Simulation summary

Task: estimate the r²SCAN result for AlAu2Ca (Pnma, orthorhombic).
Answer: unscreened Drude plasma energy 3.88 eV, lowest bare plasma energy over all polarisations 2.89 eV, lowest volume plasmon energy E_p 10.27 eV, −ε′/ε″ (633 nm) 0.24, absorptance averaged over the solar spectrum in the opaque limit 37 % and luminous transmittance of a 10 nm thick film 26 %

Q: What does r²SCAN give for Al3CuMg (P21/m, monoclinic)?
A: The unscreened Drude plasma energy is 6.56 eV, the lowest bare plasma energy over all polarisations is 5.58 eV, the lowest volume plasmon energy E_p is 14.92 eV, the −ε′/ε″ (633 nm) is 1.1, the absorptance averaged over the solar spectrum in the opaque limit is 19 % and the luminous transmittance of a 10 nm thick film is 11 %.